First-principles data

With r2SCAN, we obtain for MoPtSi in Pnma an interband imaginary permittivity ε″ at 3 eV of 15 and an interband imaginary permittivity ε″ at 5 eV of 12.
With r2SCAN, we obtain for Pd12 Pt1 Sn3 in No. 123 an interband imaginary permittivity ε″ at 0.5 eV of 105, an interband imaginary permittivity ε″ at 0.75 eV of 64, an interband imaginary permittivity ε″ at 1 eV of 54, an interband imaginary permittivity ε″ at 1.25 eV of 47, an interband imaginary permittivity ε″ at 1.5 eV of 36 and an interband imaginary permittivity ε″ at 2 eV of 24.
Calculations on LaAg2Bi2 in Cmcm with r2SCAN+rVV10 yield an interband imaginary permittivity ε″ at 3 eV of 15 and an interband imaginary permittivity ε″ at 5 eV of 6.1.
Calculations on Ba2Mg4Sn3Ge in P-4m2 with r2SCAN yield an interband imaginary permittivity ε″ at 3 eV of 19 and an interband imaginary permittivity ε″ at 5 eV of 4.9.